Simulation summary

## Y4CI5 (space group C2/m)
r²SCAN+rVV10 results
magnetic moment: 0.00 μB/atom

## quartz-type BAsO4 (space group P3_121)
r²SCAN results
magnetic moment: 0.00 μB/atom

## LiSi2B (space group P4_2/mnm)
r²SCAN results
magnetic moment: 0.00 μB/atom

## Li2MnFeO4 (lithium manganese iron oxide) (space group P-42_1m)
r²SCAN+U results
magnetic moment: 0.12 μB/atom